crystal; theory; remark; computed gap without tail states [eV]
non-crystalline Te-Se-Ga-Ge-Si (28.1 at.% Se, 15 at.% Ga, 7 at.% Ge and 6 at.% Si, balance Te); r2SCAN+D3; a learned potential made the glass; 1.16
amorphous Si19Se48.6Te32.4; HSE06 hybrid DFT; a learned potential made the glass; 1.94
non-crystalline Se-Ge (32 at.% Ge, balance Se); HSE06 hybrid DFT; a learned potential made the glass; 2.29
non-crystalline Te-As-Ge-S (27 at.% As, 8 at.% Ge and 6.5 at.% S, balance Te); HSE06 hybrid DFT; a learned potential made the glass; 1.40
non-crystalline Te-S-Sb (28 at.% S and 20 at.% Sb, balance Te); r2SCAN+D3; a learned potential made the glass; 0.96
non-crystalline Te-As-S-Ga-Ge (24 at.% As, 22.6 at.% S, 12 at.% Ga and 11.5 at.% Ge, balance Te); HSE06 hybrid DFT; a learned potential made the glass; 1.68